DFT results

Within LAK on r2SCAN geometries, a Zn atom (neighbours O at 1.96, 2.01, 2.04 and 2.21 Å; H at 1.66 Å; nearest metal Ga at 2.91 Å; 1.66 Å from the defect) at interstitial H (charge 0; as H on metal; nearest metals Zn at 1.7 Å, Ga at 2.4 Å, In at 2.7 Å, Zn at 2.8 Å and Ga at 2.9 Å) in amorphous InGaZnO4 (remark: a learned potential made the glass; the structure isn't a minimum in HSE06; the isotropic part lacks core polarization; this form is never the stable one in HSE06) is found to have an a_iso(⁶⁷Zn) of 6.0 MHz, a principal ⁶⁷Zn hyperfine coupling constant of smallest magnitude of 8.6 MHz, an intermediate-magnitude ⁶⁷Zn A-tensor principal component of -16.3 MHz and a ⁶⁷Zn hyperfine principal value (largest in magnitude) of 25.8 MHz.